Relaxed structures from a DFT study of the reaction CH3CH2I* → C2H5* + I* on Rh(111) precovered with 3.0 CH2CHCH2 per nm²

They can include metastable forms and reference structures, such as a clean host or a free molecule. Learned potentials proposed many of the starting structures, and made any amorphous part.

A slab (C9H15Rh64), relaxed in rev-vdW-DF2 with the first 32 atoms held:
88
Lattice="10.7803 0 0 -5.3901 9.336 0 0 0 25" pbc="T T F"
Rh 0 1.556 6
Rh 2.695 1.556 6
Rh 5.39 1.556 6
Rh 8.085 1.556 6
Rh -1.347 3.89 6
Rh 1.347 3.89 6
Rh 4.043 3.89 6
Rh 6.738 3.89 6
Rh -2.695 6.224 6
Rh 0 6.224 6
Rh 2.695 6.224 6
Rh 5.39 6.224 6
Rh -4.043 8.558 6
Rh -1.348 8.558 6
Rh 1.348 8.558 6
Rh 4.043 8.558 6
Rh 1.347 0.778 8.2
Rh 4.043 0.778 8.2
Rh 6.738 0.778 8.2
Rh 9.433 0.778 8.2
Rh 0 3.112 8.2
Rh 2.695 3.112 8.2
Rh 5.39 3.112 8.2
Rh 8.085 3.112 8.2
Rh -1.347 5.446 8.2
Rh 1.347 5.446 8.2
Rh 4.043 5.446 8.2
Rh 6.738 5.446 8.2
Rh -2.695 7.78 8.2
Rh 0 7.78 8.2
Rh 2.695 7.78 8.2
Rh 5.39 7.78 8.2
Rh 1.348 7.006 10.346
Rh 2.677 0.005 10.357
Rh 5.394 0.017 10.373
Rh 8.097 0.001 10.376
Rh 10.766 0.009 10.4
Rh -1.346 2.334 10.361
Rh 1.339 2.343 10.386
Rh 4.049 2.342 10.361
Rh 6.735 2.339 10.385
Rh -0.002 4.662 10.373
Rh 2.693 4.656 10.38
Rh 5.391 4.677 10.398
Rh 8.067 4.653 10.392
Rh -1.362 6.998 10.356
Rh 4.047 7.007 10.384
Rh 6.716 7.001 10.365
Rh 2.711 1.538 12.51
Rh 8.096 1.548 12.5
Rh -1.362 3.922 12.507
Rh 4.023 3.905 12.503
Rh -2.701 6.244 12.521
Rh 2.652 6.228 12.493
Rh -0.02 6.257 12.51
Rh -4.02 8.572 12.509
Rh -1.358 8.56 12.517
Rh 1.321 8.555 12.508
Rh 5.388 1.546 12.622
Rh 0.012 1.582 12.623
Rh 5.371 6.244 12.631
Rh 1.349 3.914 12.72
Rh 6.747 3.876 12.728
Rh 4.014 8.565 12.726
C 5.572 1.84 14.7
C 0.239 2.002 14.687
C 5.909 3.259 14.738
C 0.484 3.442 14.709
C 5.085 6.59 14.695
C 4.774 8.016 14.739
C 7.239 3.76 14.809
C 1.777 4.028 14.814
C 3.452 8.538 14.797
H -0.382 4.094 14.892
H 6.365 1.165 15.05
H 1.091 1.403 15.042
H 8.044 3.043 15.01
H 5.091 3.952 14.961
H 4.258 5.946 15.028
H 2.624 7.847 14.992
H 5.606 8.688 14.977
H 4.594 1.586 15.128
H 2.621 3.384 15.085
H 8.681 0.211 15.183
H -0.705 1.704 15.161
H 7.42 4.76 15.211
H 1.858 5.064 15.156
H 6.039 6.33 15.169
